Simulation summary

Calculations on AgC2CuN2O2 (space group P-1) with DFT-LDA (remark: doubtful: it includes the strain energy of another functional's geometry) yield an energy of mixing from AgNCO and CuNCO in the Cmcm structure of -3.089 meV/atom.